- TiB2 [P6/mmm], Bi solute, element-rich limits at μi = μi(pure element) or where a vacancy formation energy reaches zero, other compounds neglected: optB86b-vdW on r2SCAN geometries (remark: the same calculation in r2SCAN missed its lab check; may not be converged with the cell's size; this route is in doubt) activation energy for Ti-vacancy-mediated diffusion at equilibrium under Ti-rich conditions, referenced to the most stable site 10.24 eV, activation energy for Ti-vacancy-mediated diffusion at equilibrium under B-rich conditions, referenced to the most stable site 6.75 eV
- TiSi [Pnma], Ir solute, element-rich limits at μi = μi(pure element) or where a vacancy formation energy reaches zero, other compounds neglected: PBEsol on r2SCAN geometries (remark: the same calculation in r2SCAN missed its lab check) activation energy for Ti-vacancy-mediated diffusion at equilibrium under Ti-rich conditions, referenced to the most stable site 8.66 eV, activation energy for Ti-vacancy-mediated diffusion at equilibrium under Si-rich conditions, referenced to the most stable site 4.51 eV
- TiN [Fm-3m], Bi solute, element-rich limits at μi = μi(pure element) or where a vacancy formation energy reaches zero, other compounds neglected: PBEsol on r2SCAN geometries (remark: the same calculation in r2SCAN missed its lab check) activation energy for Ti-vacancy-mediated diffusion at equilibrium under Ti-rich conditions, referenced to the most stable site 5.76 eV, activation energy for N-vacancy-mediated diffusion at equilibrium under Ti-rich conditions, referenced to the most stable site 4.18 eV, activation energy for Ti-vacancy-mediated diffusion at equilibrium under N-rich conditions, referenced to the most stable site 3.23 eV, activation energy for N-vacancy-mediated diffusion at equilibrium under N-rich conditions, referenced to the most stable site 11.80 eV